Computed values

amorphous InGaZnO4 of low density (5.53 g/cm³), Ga atom (bonded to 4 O; 3.94 Å from the defect) at interstitial H (charge -1; as H on metal; nearest metals In at 1.7 Å, Zn at 2.7 Å, In at 2.7 Å, Zn at 3.9 Å and Ga at 3.9 Å) by r2SCAN meta-GGA (remark: not checked against measurements; a learned potential made the glass; usually not the lowest form at this charge; includes a lasting rearrangement of the glass; without the cell's charged background, about 0.2 eV higher per unit of positive charge; with the core hole its sign may differ) -> Ga 1s binding energy shift without final-state effects, relative to the Ga average in the defect-free film 0.13 eV, initial-state ΔBE(Ga 1s) vs. the same atom without the defect -0.07 eV